Calculated properties

4H-SiC, Ga_Si-Ga_Si pair, 4H polytype, charge -1, spin 1/2, on the hexagonal site of Si and the hexagonal site of Si, about Cs symmetry, nucleus: C with 3 Si at 1.85 to 1.87 Å and 1 Ga at 2.03 Å, 3.14 Å from the atom with the most spin, mean of 2 alike; r2SCAN on HSE06 geometries (remark: in a test radical the isotropic part was over 25% off the all-electron value); ¹³C isotropic hyperfine parameter a_iso: 23.5 MHz; anisotropic ¹³C HFC A_aniso (A∥ = A_iso + 2A_aniso): 12.3 MHz